According to r2SCAN meta-GGA, Ti3In (I4/mmm) has a ΔE$_{f}$ of -0.19 eV atom⁻¹.

At the HSE06 hybrid DFT level, NaScAs$_{2}$O$_{7}$ (C2, No. 5) (+1% biaxial strain in the (001) plane) shows a longest As bond length in the first coordination shell of 1.760 Å and a lattice strain perpendicular to the (001) planes of -0.964 %.

At the PBEsol+DMFT level, L12 Fe3Ga (Pm-3m) (+1% uniaxial strain along [110]) shows a maximum PM-phase persistent d-shell moment of 1.858 μB and a largest instantaneous d-shell magnetic moment of 2.361 μB.

At the AM05 level, YB$_{6}$ (Pm-3m, No. 221) (+3% uniaxial strain along [111], other dimensions held) shows a density of states within about 0.2 eV of the Fermi energy of 0.124 states/eV per atom.

At the MS-PBEl level, Pd$_{2}$Se$_{3}$ (R-3, No. 148) shows a density of states within about 0.2 eV of the Fermi energy of 0.470 states/eV per atom.

According to DFT (PBEsol), Pb$_{2}$Ge$_{5}$SeTe$_{6}$ (R3m, No. 160) has a volume per atom of 27.4 Å3/atom.

According to r²SCAN+D3(BJ), TaNbReS$_{6}$ (Cm, No. 8) has a density of states within about 0.2 eV of the Fermi energy of 0.246 states/eV per atom.

At the MACE-MPA-0 (machine-learned potential) level, Pd$_{3}$Cd$_{4}$ (Immm, No. 71) shows a volume per atom of 18.1 Å3/atom.

According to DFT-LDA, U$_{4}$ReOsAl$_{6}$ (P-3m1, No. 164) (+4.5% uniaxial strain along [0001], other dimensions held) has a density of states within about 0.4 eV of the Fermi energy of 1.702 states/eV per atom, a spin polarization near the Fermi level of 32.52 %, a largest atomic spin magnetic moment of 1.634 μB, a strain energy per atom of 23.86 meV per atom and a longitudinal stress in uniaxial tension (+) or compression (−) of 9.673 GPa.

According to GFN1-xTB (tight binding), AgCu8 (I4/mmm) has a ΔE (vs. P-31m phase) of 24.99 meV per atom.

At the DFT (PBEsol) level, Cs$_{3}$CuGe$_{4}$ (Pmmn, No. 59) shows a polycrystalline transverse sound velocity of 1.453 km s⁻¹ and an elastic Debye temperature θ$_{D}$ of 148.6 K.

According to DFT (PBEsol), In$_{2}$NP (R3m, No. 160) (at 8 GPa) has a volume per atom of 18.6 Å3/atom.

According to EAM (force field), B2 WMo (Pm-3m) (+2% biaxial strain in the (001) plane, other dimensions held) has a lowest ω$_{opt}$(Γ) (< 0 if imaginary) of 176.9 1/cm.

At the r²SCAN-L level, MgPtNiIn (F-43m, No. 216) shows a volume per atom of 15.9 Å3/atom.

According to SCAN+rVV10, YAg (Cmcm) has a density of states within about 0.2 eV of the Fermi energy of 0.789 states/eV per atom and a Fermi-surface average of v$_{F}$ of 3.657 10⁵ m/s.

According to r2SCAN meta-GGA, Mg$_{2}$PbZnTe$_{4}$ (Pm, No. 6) (on the lattice of Mg2HgZnTe4) has a directionally averaged hole effective mass (harmonic mean) of 0.401 m_0.

According to r²SCAN+D3(BJ), WO2 (I41/a) has a computed band gap E$_{g}$ of 0.00 eV.

At the HSEsol level, Nb2Pd2GeSi (Pmc21) shows a density of states within about 0.4 eV of the Fermi energy of 0.416 states/eV per atom.

At the MACE-MPA-0 (machine-learned potential) level, TaTi$_{2}$ (Fd-3m, No. 227) shows a Hill-averaged shear modulus G$_{H}$ of 5.71 GPa, a Hill Young's modulus E$_{H}$ of 16.85 GPa, an elastic stiffness coefficient c$_{11}$ of 131.8 GPa, an elastic stiffness coefficient c$_{12}$ of 97.99 GPa, an elastic stiffness coefficient c$_{44}$ of 2.18 GPa and a Poisson's ratio from the Hill-averaged bulk and shear moduli of 0.474.

At the DFT-LDA level, CoAg$_{4}$Cu$_{3}$ (P3m1, No. 156) (-1.5% biaxial strain in the (10-10) plane) shows a magnetization M of 0.21 Bohr magnetons per atom.

According to DFT (PBEsol), Mn$_{2}$Fe$_{2}$PtNi$_{3}$ (C2/m, No. 12) has a ΔE$_{f}$ of -0.08 eV atom⁻¹.

According to r²SCAN+rVV10, SrPtGe (P2$_{1}$3, No. 198) has an optical reflectance for 589 nm light of 49.37 %, a refractive index n (λ = 589 nm) of 2.852, an absorption index k at 589 nm of 2.774, a refractive index n (λ = 193 nm) of 1.493 and an absorption index k at 193 nm of 1.466.

At the DFT (PBEsol) level, CaGaF$_{5}$ (C2/m, No. 12) (remark: doubtful: it relaxed to a cell whose proportions differ from the given one's by over 8%) shows a volume per atom of 14.3 Å3/atom.

According to r2SCAN meta-GGA, Mg$_{2}$Pb$_{3}$S$_{3}$Se$_{2}$ (Imm2, No. 44) (at 4 GPa) has a directionally averaged hole effective mass (harmonic mean) of 0.248 m_0.

At the WC level, NbPdAg (I4mm, No. 107) shows a ΔE$_{f}$ of -0.04 eV atom⁻¹.

At the PET-OMat-S (machine-learned potential) level, Al2SSe2 (Immm) shows a volume per atom of 20.3 Å3/atom.

According to MACE-MPA-0+D3(BJ) (machine-learned potential), CaLa2O4 (Fd-3m) has a lowest ω$_{opt}$(Γ) (< 0 if imaginary) of 54.30 1/cm.

According to GFN1-xTB (tight binding), a 2D sheet of GaB$_{3}$N$_{2}$P$_{2}$ (+2% uniaxial strain in its plane, at right angles to a shortest lattice vector) has a strain energy per atom of 3.715 meV per atom and an in-plane uniaxial stress (+ tensile, − compressive) of 2.797 N/m.

According to r2SCAN meta-GGA, ordered Sn$_{0.5}$Ge$_{0.5}$GaP$_{2}$ (Fmm2, No. 42) has a volume per atom of 21.4 Å3/atom.

At the MS0 level, ordered Ga$_{0.5}$Al$_{0.5}$P$_{0.5}$Sb$_{0.5}$ (P2/m, No. 10) shows a ΔE$_{f}$ of -0.10 eV atom⁻¹.

According to HSE06+D3, GeCl3F3Si (C2/m) (at 1 GPa) has a volume per atom of 22.3 Å3/atom.

According to DFT (PBEsol), Ti$_{8}$CoPd$_{3}$ (P4/mmm, No. 123) has a volume per atom of 15.1 Å3/atom.